Simulation summary

Mg11Cu2O13 (C2/m) was studied in r²SCAN, where its E_above_hull equals 29 meV per atom, its cohesive energy per atom equals 5.05 eV/atom and its density ρ equals 4.11 g/cm^3.
Sc2Cu2Sr3O5S2 (I4/mmm) was studied in r²SCAN, where its E_above_hull equals 46 meV per atom, its cohesive energy per atom equals 5.61 eV/atom and its density ρ equals 4.83 g/cm^3.